| Formula | System | Theory | Remark | Binding energy relative to the free atom (positive = bound) [eV] |
|---|---|---|---|---|
| single Rh_ad on Si(110) with all top-layer Si atoms singly H-terminated | including reactive configurations with the surface | r2SCAN+rVV10 | this method missed its lab check; it reacts with the surface, and a lower structure may well be missing | 4.22 |